We ran GGA-PBEsol on ZnPb4S4Se (P1, No. 1) and found that its average volume per atom is 24.9 A^3/atom.

We ran r²SCAN-L on TiCoNi2Ge2 (P4mm, No. 99) and found that its total magnetic moment per atom is 0.43 Bohr magnetons per atom.

We ran r²SCAN on YSc3In2N6 (Amm2) (-3.6% biaxial strain in the (001) plane) and found that its cell length a is 4.478 Å, its lattice constant b is 4.478 Å, its cell length c is 14.39 Å, its theoretical density is 6.185 g/cm³, its average distance from each atom to its closest neighbor is 2.234 Å and its minimum first-shell distance around In is 2.239 Å.

We ran r²SCAN+D3(BJ) on TiMo3Se7Te (P3m1, No. 156) and found that its average volume per atom is 21.4 A^3/atom.

We ran HSE12 on SnPbAs2 (R3m, No. 160) (+1.2% shear deformation between [11-20] and [1-100]) and found that its theoretical electronic band gap is 0.00 eV.

We ran GGA-PBEsol on Fe2PtMn2Ni2 (C2/m, No. 12) and found that its average volume per atom is 12.0 A^3/atom.

When HgWO4 (I41/a) is calculated with GGA-PBEsol, the reciprocal of the direction-averaged inverse hole effective mass is 2.124 m_0.

When CdI2-type SiS2 is calculated with mBEEF, the optical transition energy (median) is 7.184 eV.

We ran GGA-PBEsol on B3AlN3As (Pmm2, No. 25) (remark: without LO-TO splitting) and found that its highest-frequency Γ mode without LO–TO splitting is 1132 cm⁻¹.

When Rh2CoPtAl4 (R-3m, No. 166) ((0001)-plane biaxial strain: +2%, cell clamped out of plane) is calculated with MACE-MPA-0 (machine-learned potential), the E_strain is 14.10 meV/atom and the half-trace of the in-plane stress tensor (compression negative) is 7.953 GPa.

We ran r²SCAN on Pd6Cu2B (Fm-3m) and found that its K_0 is 170 GPa.

When InB6N4As3 (Imm2, No. 44) is calculated with LDA, the DOS near E_F (about ±0.4 eV) is 0.062 states/eV per atom.